Rb4PtPdF12 (R-3m), -1.6% biaxial strain in the (0001) plane | DFT-PBE | lattice parameter along the a axis: 6.140 Å | c-axis length: 31.01 Å | mass per unit volume: 4.287 g/cm^3 | average nearest-neighbour interatomic distance: 2.208 Å | smallest first-neighbour distance of fluorine: 1.949 Å | longest center-to-vertex distance in the F coordination polyhedron: 1.968 Å
AlIn3NSb3 (R3m), +1.2% biaxial strain in the (0001) plane | DFT-PBEsol | lattice parameter along the a axis: 8.587 Å | c-axis length: 10.30 Å | mass per unit volume: 5.685 g/cm^3 | average nearest-neighbour interatomic distance: 2.334 Å | smallest first-neighbour distance of indium: 2.280 Å | longest center-to-vertex distance in the In coordination polyhedron: 2.280 Å
RuTiSr₂O₆ (P4/mmm), biaxial ε_∥ = +3%, (001) plane | DFT-PBE | lattice parameter along the a axis: 5.783 Å | c-axis length: 3.829 Å | mass per unit volume: 5.449 g/cm^3 | average nearest-neighbour interatomic distance: 2.136 Å | smallest first-neighbour distance of ruthenium: 1.915 Å | longest center-to-vertex distance in the Ru coordination polyhedron: 2.063 Å
BiSbTe₃ (P3m1) | r2SCAN+D3(BJ) | lattice parameter along the a axis: 4.337 Å | c-axis length: 31.12 Å | mass per unit volume: 7.013 g/cm^3 | average nearest-neighbour interatomic distance: 3.064 Å | smallest first-neighbour distance of antimony: 3.008 Å | longest center-to-vertex distance in the Sb coordination polyhedron: 3.173 Å
In₂NBr (R3m) | DFT-PBEsol | lattice parameter along the a axis: 3.596 Å | c-axis length: 25.19 Å | mass per unit volume: 5.714 g/cm^3 | average nearest-neighbour interatomic distance: 2.509 Å | smallest first-neighbour distance of bromine: 2.923 Å | longest center-to-vertex distance in the Br coordination polyhedron: 3.047 Å
Mo₂WZrN₄ (P-3m1), biaxial ε_∥ = +2.4%, (0001) plane | DFT-PBE | lattice parameter along the a axis: 2.976 Å | c-axis length: 11.46 Å | mass per unit volume: 9.884 g/cm^3 | average nearest-neighbour interatomic distance: 2.208 Å | smallest first-neighbour distance of molybdenum: 2.188 Å | longest center-to-vertex distance in the Mo coordination polyhedron: 2.247 Å
Nb₂Ti₂HfN₅ (R3m), +1% [0001] uniaxial strain | DFT-PBE | lattice parameter along the a axis: 3.081 Å | c-axis length: 38.50 Å | mass per unit volume: 8.343 g/cm^3 | average nearest-neighbour interatomic distance: 2.184 Å | smallest first-neighbour distance of niobium: 2.209 Å | longest center-to-vertex distance in the Nb coordination polyhedron: 2.230 Å
ZnHg₂MgS₄ (Pmm2) | DFT-PBEsol | lattice parameter along the a axis: 4.013 Å | lattice parameter b: 4.022 Å | c-axis length: 11.44 Å | mass per unit volume: 5.571 g/cm^3 | average nearest-neighbour interatomic distance: 2.443 Å
Al₂PtTa (Pmc2₁), -2% [001] uniaxial strain | DFT-PBEsol | lattice parameter along the a axis: 4.537 Å | lattice parameter b: 5.741 Å | c-axis length: 4.764 Å | mass per unit volume: 11.51 g/cm^3 | average nearest-neighbour interatomic distance: 2.696 Å | smallest first-neighbour distance of tantalum: 2.724 Å
V₂HoCaO₆ (Pc) | PBE+U | lattice parameter along the a axis: 5.344 Å | lattice parameter b: 5.582 Å | c-axis length: 9.262 Å | ∠(a, c) of the conventional cell: 124.4 deg
FeCoBaAs₂ (I-4m2), biaxial ε_∥ = -2%, (001) plane | DFT-PBEsol | lattice parameter along the a axis: 3.787 Å | c-axis length: 12.99 Å | mass per unit volume: 7.168 g/cm^3 | average nearest-neighbour interatomic distance: 2.495 Å | smallest first-neighbour distance of barium: 3.319 Å | longest center-to-vertex distance in the Ba coordination polyhedron: 3.787 Å
Ti₂PbSrO₆ (P4/mmm) | DFT-PBE | lattice parameter along the a axis: 3.954 Å | c-axis length: 7.915 Å | mass per unit volume: 6.530 g/cm^3 | average nearest-neighbour interatomic distance: 2.136 Å
ZrHfSi₂O₈ (I-4m2), biaxial ε_∥ = -1.5%, (110) plane | DFT-PBEsol | lattice parameter along the a axis: 6.600 Å | c-axis length: 5.884 Å | mass per unit volume: 5.885 g/cm^3 | average nearest-neighbour interatomic distance: 1.707 Å | smallest first-neighbour distance of oxygen: 1.624 Å | longest center-to-vertex distance in the O coordination polyhedron: 1.626 Å
Mo₂Ti₂CN (Imm2), biaxial ε_∥ = -0.8%, (100) plane | DFT-PBEsol | lattice parameter along the a axis: 4.198 Å | lattice parameter b: 4.168 Å | c-axis length: 8.300 Å | mass per unit volume: 7.173 g/cm^3 | average nearest-neighbour interatomic distance: 2.023 Å | smallest first-neighbour distance of nitrogen: 1.982 Å
Cu₃Au₂CoGd₃ (R-3) | PBE+U | lattice parameter along the a axis: 8.106 Å | c-axis length: 18.76 Å
Sn₂Si₅C₂Ge₅ (R3m), -2% [0001] uniaxial strain | DFT-PBE | lattice parameter along the a axis: 3.861 Å | c-axis length: 65.54 Å | mass per unit volume: 4.503 g/cm^3 | average nearest-neighbour interatomic distance: 2.268 Å | smallest first-neighbour distance of silicon: 1.896 Å | longest center-to-vertex distance in the Si coordination polyhedron: 2.390 Å